Simulation summary

BaLa2S4 (space group Pnma, no. 62); r2SCAN+rVV10; average partial charge on barium by Bader partitioning: 1.48 e; average partial charge on lanthanum by Bader partitioning: 1.92 e; average partial charge on sulfur by Bader partitioning: -1.33 e
Ti3O5(SeO3) (space group P1); r2SCAN; average partial charge on titanium by Bader partitioning: 2.33 e; average partial charge on selenium by Bader partitioning: 2.11 e; average partial charge on oxygen by Bader partitioning: -1.14 e
LaCo2Ga2 (space group I4/mmm); r2SCAN; average partial charge on lanthanum by Bader partitioning: 1.50 e; average partial charge on cobalt by Bader partitioning: -0.39 e; average partial charge on gallium by Bader partitioning: -0.37 e
Y2NiGa3 (space group Cm, no. 8); r2SCAN; average partial charge on yttrium by Bader partitioning: 1.61 e; average partial charge on nickel by Bader partitioning: -0.94 e; average partial charge on gallium by Bader partitioning: -0.76 e
Fe5B2As (space group I4/mcm, no. 140); r2SCAN; average partial charge on iron by Bader partitioning: 0.44 e; average partial charge on boron by Bader partitioning: -0.67 e; average partial charge on arsenic by Bader partitioning: -0.85 e
LaCm2N3 (space group C2/m); r2SCAN; average partial charge on lanthanum by Bader partitioning: 1.77 e; average Bader charge of Cm: 1.77 e; average partial charge on nitrogen by Bader partitioning: -1.77 e
Cu6Au5Zn (space group Immm, no. 71); r2SCAN; average partial charge on copper by Bader partitioning: 0.29 e; average partial charge on gold by Bader partitioning: -0.44 e; average partial charge on zinc by Bader partitioning: 0.46 e
Rb2YbTe2 (space group Ibam, no. 72); r2SCAN+rVV10; average partial charge on rubidium by Bader partitioning: 0.78 e; average partial charge on ytterbium by Bader partitioning: 1.33 e; average partial charge on tellurium by Bader partitioning: -1.45 e
Tc2N (space group P63/mmc); r2SCAN; average partial charge on technetium by Bader partitioning: 0.62 e; average partial charge on nitrogen by Bader partitioning: -1.24 e
Ti4Mn (space group I4/m, no. 87); r2SCAN; average partial charge on titanium by Bader partitioning: 0.49 e; average partial charge on manganese by Bader partitioning: -1.96 e
BaLa2Se4 (space group I-42d, no. 122); r2SCAN+rVV10; average partial charge on barium by Bader partitioning: 1.39 e; average partial charge on lanthanum by Bader partitioning: 1.84 e; average partial charge on selenium by Bader partitioning: -1.27 e
Pr2NiO4 (space group I4/mmm, no. 139); r2SCAN+U; average partial charge on praseodymium by Bader partitioning: 2.17 e; average partial charge on nickel by Bader partitioning: 1.26 e; average partial charge on oxygen by Bader partitioning: -1.40 e